RPBE ΔSCF on r2SCAN+rVV10 geometries gives a surface Mo atom (bonded to 2 O and 10 Mo, and to F of the adsorbate; 1.2 Å below the adsorbate-free surface's top heavy atom; one of 2 alike) beside reacted MoF6 (split into F4Mo (on Mo and O) and 2 × F (on Mo)) on p(2×1)-O/Mo(110) (0.5 ML, threefold hollow) (surface coverage 0.89 nm⁻²) (remark: its lab check passed, but had no case like this; other products may be lower) a core-level Mo 3d5/2 binding energy (from the Fermi level, calibrated to one measured line) of 228.34 eV and a core-level Mo 3d5/2 binding-energy shift (relative to the substrate's own line) of 0.44 eV.